First-principles data

compound  space group  system  method  remark  result
Ag1 Cd1 Pt1 Zn1  #99  with the lattice vectors of PtAuAgZn  rSCAN  doubtful  ⟨v_F⟩ 8.732 10⁵ m/s
Sn2Ge3Si3  Pm  -  AM05  -  E_f 0.09 eV atom⁻¹
Al2 C1 Te1  #115  -  r2SCAN  -  cell volume per atom 18.8 Å3/atom
LuZrTi4Co6  I4/mmm  -  LDA  -  total magnetic moment per atom 0.00 μB/atom
Ag1 Mg1 Zr1  #129  -  r2SCAN  -  phonon contribution to the basal-plane electrical resistivity at 300 K 9.188 μΩ cm; phonon-limited resistivity along the c axis at 300 K 13.47 μΩ cm; λ 0.209; mean free path of electrons at 300 K 17.48 nm
Ga2 O1 Sc6  #225  -  PET-OMAD-S (machine-learned potential)  without LO-TO splitting  highest Γ-point phonon frequency 460 cm-1
Nb1 Si1 Ta1  #69  -  r2SCAN  -  lattice parameter along the a axis 5.072 Å; unit-cell parameter b 8.738 Å; lattice parameter c 8.748 Å; ρ 10.35 g/cm³; mean nearest-neighbor separation 2.604 Å
Ga1 Sc2 Si2  #127  -  r2SCAN  -  DOS within ~0.2 eV of E_F 0.314 states/eV per atom
Ge1 Na1 Sb1  #186  (0001) biaxial strain, ε = -1%  PBEsol  -  wavenumber of the lowest-lying optical phonon at the Brillouin zone centre (negative if imaginary) 31.72 cm-1
FrRbKNaOBr2  Imm2  -  rMS-RPBEl  -  cell volume per atom 36.9 Å3/atom
anti-K2NiF4-type Ca4Bi2O  -  -  GLLB-SC  -  calculated electronic band gap 2.00 eV
wolframite-type MgMoO4  #13  -  PBEsol  -  G_VRH 38.38 GPa; aggregate Young's modulus Y (VRH) 105.3 GPa; Poisson's ratio from the Hill-averaged bulk and shear moduli 0.372; longitudinal sound speed in the polycrystalline material 6.335 km/s; speed of sound (shear waves, polycrystal) 2.860 km/s
Ba2 Br1 Cl1 Mg1 S2  #107  -  r2SCAN  -  ρ 3.952 g/cm³; mean nearest-neighbor separation 2.808 Å; lattice parameter along the a axis 4.957 Å; lattice parameter c 16.36 Å; average Br nearest-neighbor distance 3.140 Å; average Cl nearest-neighbor distance 2.710 Å
ordered Mg0.4Cd0.4Hg0.2Te  #160  -  PBEsol  without LO-TO splitting  highest Γ-point phonon frequency 269 cm-1
Cu1 In1 Sc1  #194  -  PBEsol  -  θ_D^el 326.7 K
HfNb2Mo  P4/mmm  -  PBEsol  -  incompressibility 170 GPa